Computed values

## K2BiNbO6 [Ima2, no. 46]
evGW0 from PBE results
least direct gap by evGW0: 1.10 eV

## Ca(HSO4)2·2H2O [P-1, no. 2]
evGW0 from r2SCAN results
least direct gap by evGW0: 10.21 eV